{"formula": "Al₂SiS", "sg": "I4̄2d, tetragonal", "xc": "PBEsol", "minimum optical phonon frequency ω_min at the Γ point (imaginary modes negative) [cm^-1]": 108.4, "directionally averaged lattice thermal conductivity κ_L at 300 K [W m-1 K-1]": 21.11, "phonon thermal conductivity perpendicular to the c-axis at 300 K [W m-1 K-1]": 21.53, "c-axis phonon thermal conductivity κ_ph at T = 300 K [W m-1 K-1]": 20.29, "average lattice thermal conductivity of the isotopically pure crystal at 300 K [W m-1 K-1]": 21.25, "relative permittivity ε_r (electronic contribution, averaged over directions)": 10.31}
{"formula": "GaCu₃", "sg": "Pm3̄m, cubic", "xc": "HSEsol", "minimum optical phonon frequency ω_min at the Γ point (imaginary modes negative) [cm^-1]": 157.5}
{"formula": "Ge₃PbC₄", "sg": "Pm, monoclinic", "xc": "HSE06", "minimum optical phonon frequency ω_min at the Γ point (imaginary modes negative) [cm^-1]": 20.96}
{"formula": "Cs₅AgCl₄", "sg": "I4/mmm, tetragonal", "case": "-1.6% [001] uniaxial strain", "xc": "PET-MAD-S 1.6 (machine-learned potential)", "minimum optical phonon frequency ω_min at the Γ point (imaginary modes negative) [cm^-1]": 15.63}
{"formula": "InB₃Sb₂As₂", "sg": "Amm2, orthorhombic", "case": "(001) in-plane biaxial strain of -4.5%", "xc": "r2SCAN", "minimum optical phonon frequency ω_min at the Γ point (imaginary modes negative) [cm^-1]": 36.07}
{"formula": "MnCo₃", "sg": "Pm3̄m, cubic", "xc": "LDA", "minimum optical phonon frequency ω_min at the Γ point (imaginary modes negative) [cm^-1]": 233.7}
{"formula": "Pd2AlGa", "sg": "P4/mmm", "xc": "PET-OMat-S (machine-learned potential)", "minimum optical phonon frequency ω_min at the Γ point (imaginary modes negative) [cm^-1]": 74.26}
{"formula": "Hf₂PdTe₃Se₃", "sg": "R3, rhombohedral", "xc": "rVV10", "minimum optical phonon frequency ω_min at the Γ point (imaginary modes negative) [cm^-1]": 45.14}
{"formula": "Y₃AgZn₃Si₂", "sg": "P6̄2m, hexagonal", "xc": "PET-OMat-S (machine-learned potential)", "minimum optical phonon frequency ω_min at the Γ point (imaginary modes negative) [cm^-1]": 99.19}
{"formula": "B₂NP", "sg": "P4̄m2, tetragonal", "xc": "vdW-DF3-opt2", "minimum optical phonon frequency ω_min at the Γ point (imaginary modes negative) [cm^-1]": 259.1}
{"formula": "Mo3S4Se2", "sg": "P3m1", "xc": "rVV10", "minimum optical phonon frequency ω_min at the Γ point (imaginary modes negative) [cm^-1]": 22.27}
{"formula": "LaCuSi", "sg": "P6₃/mmc, hexagonal", "xc": "PET-OMat-S (machine-learned potential)", "minimum optical phonon frequency ω_min at the Γ point (imaginary modes negative) [cm^-1]": 81.50}